First-principles data

Q: What does hybrid DFT (HSE06) give for Cl incorporated on the O sublattice in Ba3N2NiO (space group #123) (1 in 4) (remark: doubtful: the moment doesn't fit the electron count, so bands are partly filled on this k-mesh)?
A: The theoretical largest gap near EF is 1.238 eV, the theoretical occupied-unoccupied gap is 0.000 eV, the total spin moment per cell is 8 μ_B and the highest spin magnetic moment among all atomic sites is 1.250 μ_B.

Q: What does vdW-DF-C09 give for As incorporated on the P sublattice in cristobalite-type NOP (space group #24) (1 in 12)?
A: The theoretical largest gap near EF is 4.268 eV and the theoretical occupied-unoccupied gap is 4.268 eV.